compound & space group & system & method & remark & result \\
\hline
Y2Ag2MgGa2 & C2/m & - & PET-MAD-S 1.6 (machine-learned potential) & - & Voigt–Reuss–Hill shear modulus 32.04 GPa; Young's modulus (Voigt–Reuss–Hill average) 82.92 GPa; highest phonon frequency at q = 0 for the cell used in the calculation 294.5 cm-1; mixing energy relative to Y₂Ag₂Ga₃ and Y₂Ag₂Mg₃ in the C2/m structure -34.60 meV per atom; Hill-averaged Poisson ratio 0.294; polycrystalline longitudinal elastic wave velocity vl 4.195 km s⁻¹ \\
Al₅Fe₆Mn & #65 & (010) slab, 12.0 Å film & PBEsol & - & workfunction 4.75 eV \\
rutile MoO2 & P42/mnm & (101) surface, 5.2 Å film & LDA & doubtful: it includes the strain energy of another functional's geometry & surface energy 0.82 J/m^2 \\
Ca8Mg2Rh & C2/m & (001) surface, 20.1 Å film & r²SCAN+SOC & - & DOS within ~0.2 eV of EF 0.901 states/eV per atom \\